Crystal & Case & Theory & Remark & +2/+1 CTL referenced to the 4H-SiC VBM [eV] & +1/0 CTL referenced to the 4H-SiC VBM [eV] & 0/-2 CTL referenced to the 4H-SiC VBM [eV] \\
\hline
C vacancy with added 2 H near the interface of nitrided SiO2 on the polar faces of 4H-SiC & 3.8 Å inside 4H-SiC at interface 1 with nitrided SiO2 (Si face, (0001)) & HISS & one site in one model; the same calculation in HSE06 missed its lab check & 1.81 & 1.91 & 3.45 \\